Calculated properties

We ran r²SCAN on fcc Cu(110) with one adsorbed N atom per cell (108 Å² surface cell) (remark: not checked against measurements) and found that its fraction of reflected electrons that keep their in-plane wavevector is 0.49 and its fraction of electrons reflected into another band is 0.00.
We ran r²SCAN on one tantalum atom per cell adsorbed on Si-terminated fluorite NiSi2(111) (as-cut d_12 = 0.78 Å, second layer (Ni), 151 Å² surface cell) (remark: not checked against measurements) and found that its fraction of reflected electrons that keep their in-plane wavevector is 0.77 and its fraction of electrons reflected into another band is 0.31.
When molybdenum (211) surface (bcc) with one chemisorbed or physisorbed chlorine atom per cell (146 Å² surface supercell) is calculated with r²SCAN (remark: not checked against measurements), the fraction of reflected electrons that keep their in-plane wavevector is 0.85 and the fraction of electrons reflected into another band is 0.21.
When hexagonal close-packed Ru(0001) with one Al adsorbate per cell (101 Å² surface supercell) is calculated with r²SCAN (remark: not checked against measurements), the fraction of reflected electrons that keep their in-plane wavevector is 0.73 and the fraction of electrons reflected into another band is 0.26.